First-principles data

With PBEsol, we obtain for tetragonal TiTa2Ir (space group P42/mmc) (remark: without LO-TO splitting) a highest phonon wavenumber at q = 0 (without LO–TO splitting) of 336 cm^-1.

With PBEsol, we obtain for orthorhombic Hf2V2N3 (space group Imm2) (remark: without LO-TO splitting) a highest phonon wavenumber at q = 0 (without LO–TO splitting) of 669 cm^-1.

With PBEsol, we obtain for rhombohedral BaPdAlIn (space group R3m) (on the lattice of BaPdZnIn) (remark: without LO-TO splitting) a highest phonon wavenumber at q = 0 (without LO–TO splitting) of 272 cm^-1.

Calculations on monoclinic InBiO4 (space group P2/c) (-1.5% biaxial strain in the (001) plane) with PBEsol (remark: without LO-TO splitting) yield a highest phonon wavenumber at q = 0 (without LO–TO splitting) of 654 cm^-1.

Calculations on rhombohedral InAl5N4As2 (space group R3) (+0.8% biaxial strain in the (0001) plane) with r²SCAN (remark: without LO-TO splitting) yield a highest phonon wavenumber at q = 0 (without LO–TO splitting) of 795 cm^-1.

With CHGNet 0.3.0 (machine-learned potential), we obtain for tetragonal CeFeGe3 (space group I4mm) (+1% uniaxial strain along [001]) (remark: without LO-TO splitting) a highest phonon wavenumber at q = 0 (without LO–TO splitting) of 247 cm^-1.

Calculations on trigonal InGa3P3Sb (space group P3m1) (at 1 GPa) with SOGGA (remark: without LO-TO splitting) yield a highest phonon wavenumber at q = 0 (without LO–TO splitting) of 372 cm^-1.

Calculations on rhombohedral Sr3VPO8 (space group R3m) with PBE0 (remark: without LO-TO splitting) yield a highest phonon wavenumber at q = 0 (without LO–TO splitting) of 1055 cm^-1.

With PET-OMat-S (machine-learned potential), we obtain for rhombohedral KLaS2 (space group R-3m) (-1.5% uniaxial strain along [1-100]) (remark: without LO-TO splitting) a highest phonon wavenumber at q = 0 (without LO–TO splitting) of 236 cm^-1.

With r²SCAN, we obtain for cubic ScCo2Sn (space group Fm-3m) (at 5 GPa) (remark: without LO-TO splitting) a highest phonon wavenumber at q = 0 (without LO–TO splitting) of 279 cm^-1.

With r²SCAN, we obtain for tetragonal BaAu2Sn2 (space group I4/mmm) (+4.5% shear strain between [110] and [001]) (remark: without LO-TO splitting) a highest phonon wavenumber at q = 0 (without LO–TO splitting) of 137 cm^-1.

Calculations on orthorhombic PtPdAgIn (space group Pmmm) with r²SCAN (remark: without LO-TO splitting) yield a highest phonon wavenumber at q = 0 (without LO–TO splitting) of 186 cm^-1.

Calculations on SnGe7C2 (space group I-4m2) (-1% biaxial strain in the (100) plane) with r²SCAN (remark: without LO-TO splitting) yield a highest phonon wavenumber at q = 0 (without LO–TO splitting) of 513 cm^-1.

Calculations on tetragonal Ti2VNi (space group P4/mmm) with PBEsol (remark: without LO-TO splitting) yield a highest phonon wavenumber at q = 0 (without LO–TO splitting) of 288 cm^-1.

With r²SCAN, we obtain for trigonal Cs2CoS2F (space group P-3m1) (+0.75% uniaxial strain along [0001]) (remark: without LO-TO splitting) a highest phonon wavenumber at q = 0 (without LO–TO splitting) of 334 cm^-1.

Calculations on tetragonal CaLiBi (space group I4/mmm) with HSE06 (remark: without LO-TO splitting) yield a highest phonon wavenumber at q = 0 (without LO–TO splitting) of 288 cm^-1.